Relaxed structures from a DFT study of the aqueous cleavage of the Si-N bond of SiF3-NHSiF3 (a cluster model of silicon nitride) by acid hydrolysis with H3O⁺; 3 further explicit waters

They can include metastable forms and fragments. Learned potentials proposed many of the starting structures.

The reactants' complex (6 F, 10 H, 1 N, 4 O and 2 Si atoms, charge +1, singlet), relaxed in B3LYP-D4 in a continuum of water:
23
pbc="F F F"
F -1.68 2.097 0.249
Si -2.019 0.587 -0.089
F -3.59 0.39 0.015
F -1.684 0.375 -1.627
N -1.186 -0.433 0.951
Si -1.249 -2.098 1.168
F -1.957 -2.805 -0.063
F -2.104 -2.532 2.438
F 0.183 -2.725 1.421
O 0.957 2.398 -1.878
O 0.638 -1.692 -1.382
O 1.227 0.739 1.962
O 1.877 0.403 -0.553
H 1.389 -0.437 -0.884
H 1.661 2.958 -2.244
H 0.415 2.995 -1.337
H 1.67 0.535 0.428
H 1.234 -2.404 -1.664
H -0.392 0.025 1.444
H 1.754 0.238 2.606
H 1.245 1.661 2.267
H 1.511 1.212 -1.067
H 0.099 -1.488 -2.163

The products' complex (6 F, 10 H, 1 N, 4 O and 2 Si atoms, charge +1, singlet), relaxed in B3LYP-D4 in a continuum of water:
23
pbc="F F F"
F 0.054 0.162 3.693
Si 0.677 -0.412 2.352
F 1.39 -1.785 2.695
F -0.56 -0.767 1.418
N 1.777 0.616 1.576
Si -1.951 1.845 0.155
F -0.972 2.056 1.392
F -3.186 0.998 0.678
F -2.499 3.292 -0.196
O 0.965 -1.927 -1.751
O -1.667 -1.073 -2.064
O -1.208 1.173 -1.075
O 1.387 0.526 -1.106
H 0.463 0.907 -1.164
H 1.613 0.538 -0.109
H 1.157 -2.553 -1.032
H 1.632 1.622 1.701
H 2.766 0.406 1.741
H -0.797 -1.527 -1.969
H 1.295 -0.459 -1.378
H -1.469 0.235 -1.478
H 1.433 -2.271 -2.53
H -2.299 -1.603 -1.551

An intermediate (6 F, 10 H, 1 N, 4 O and 2 Si atoms, charge +1, singlet), relaxed in B3LYP-D4 in a continuum of water:
23
pbc="F F F"
F -2.097 0.278 -2.788
Si -1.673 1.592 -1.991
F -2.381 1.453 -0.568
F -2.443 2.782 -2.725
N -0.038 1.939 -1.955
Si 1.208 0.984 -1.221
F 2.404 2.106 -1.56
F 1.976 -0.182 -2.06
F -0.056 -0.191 -0.846
O 0.048 0.381 2.329
O 1.539 1.008 0.43
O -0.021 -2.239 2.484
O 0.036 -2.591 -0.046
H 0.25 2.828 -2.366
H -0.854 0.698 2.139
H -0.81 -2.588 2.937
H 0.008 -0.627 2.421
H -0.004 -1.648 -0.409
H 2.248 1.608 0.712
H -0.011 -2.528 0.982
H 0.745 -2.618 2.952
H 0.669 0.634 1.513
H -0.746 -3.078 -0.367

An intermediate (6 F, 10 H, 1 N, 4 O and 2 Si atoms, charge +1, singlet), relaxed in B3LYP-D4 in a continuum of water:
23
pbc="F F F"
F 0.479 0.503 -3.06
Si 0.86 -0.548 -1.949
F 1.828 0.129 -0.905
F 1.654 -1.711 -2.667
N -0.543 -1.183 -1.143
Si -2.185 0.024 -1.043
F -2.385 -0.328 -2.608
F -2.767 -1.061 0
F -3.516 0.993 -0.974
O 0.187 0.848 1.812
O 0.248 -1.726 1.588
O 2.537 1.803 1.84
O -1.107 1.18 -0.541
H -0.85 -2.065 -1.577
H 0.258 -0.168 1.813
H 1.142 1.253 1.809
H -0.288 -1.446 -0.164
H 1.109 -2.16 1.711
H -0.375 -2.21 2.155
H -0.259 1.08 0.952
H 2.797 2.166 0.977
H 2.63 2.54 2.466
H -1.456 2.087 -0.492

An intermediate (6 F, 10 H, 1 N, 4 O and 2 Si atoms, charge +1, singlet), relaxed in B3LYP-D4 in a continuum of water:
23
pbc="F F F"
F 2.867 -1.702 -2.097
Si 2.083 -0.51 -1.393
F 2.879 -0.237 -0.044
F 2.318 0.764 -2.318
N 0.433 -0.749 -1.21
Si -0.327 -1.89 -0.176
F -1.015 -3.274 -0.647
F 1.127 -2.618 0.191
F -0.631 -1.541 1.388
O -1.993 1.521 -0.251
O 0.834 0.633 2.525
O 0.449 2.047 0.512
O -1.974 -1.076 -0.62
H -2.068 -0.084 -0.456
H -2.642 1.831 0.405
H -2.223 1.978 -1.079
H -0.152 -0.107 -1.747
H -0.506 1.879 0.206
H 0.401 -0.224 2.356
H 0.636 1.454 1.377
H 0.525 2.988 0.753
H -2.794 -1.513 -0.33
H 1.775 0.429 2.656

The products' complex (6 F, 10 H, 1 N, 4 O and 2 Si atoms, charge +1, singlet), relaxed in B3LYP-D4 in a continuum of water:
23
pbc="F F F"
F -1.522 0.727 2.766
Si -0.073 1.239 2.439
F 0.655 1.565 3.797
F -0.122 2.553 1.578
N 0.856 0 1.613
Si -1.635 1.226 -1.556
F -1.504 0.751 -0.038
F -3.14 1.672 -1.77
F -0.763 2.549 -1.664
O -0.432 -2.19 0.53
O 2.109 0.591 -0.656
O 0.697 -1.457 -1.87
O -1.233 0.1 -2.591
H 0.282 -0.833 1.287
H -0.234 -3.037 0.962
H 0.341 -1.887 -1.055
H 1.6 -0.387 2.214
H 1.356 0.344 0.708
H 1.907 1.439 -1.081
H 1.724 -0.104 -1.239
H 1.005 -2.167 -2.455
H -0.473 -0.547 -2.397
H -1.402 -2.149 0.478
